First-principles data

1. Cu3Ga2VO6 (Cmcm): r2SCAN+U (remark: the magnetic order is undecided) net moment 0.17 μB per atom
2. YScTi2B8 (P6/mmm): DFT (r2SCAN) net moment 0.00 μB per atom
3. Na4Li7CuP4 (P-43m): r2SCAN+rVV10 net moment 0.00 μB per atom
4. orthorhombic tungsten(IV) oxide (Pmn2<sub>1</sub>): hybrid DFT (HSE06) net moment 0.00 μB per atom
5. LiCu2Bi8As (P3m1): rev-vdW-DF2 net moment 0.00 μB per atom
6. Ti4Ir3 (C2/m): DFT (PBEsol) net moment 0.00 μB per atom
7. B2AsP (I-42d): hybrid DFT (HSE06) net moment 0.00 μB per atom
8. MgHgSi2As4 (I-4): DFT (r2SCAN) net moment 0.00 μB per atom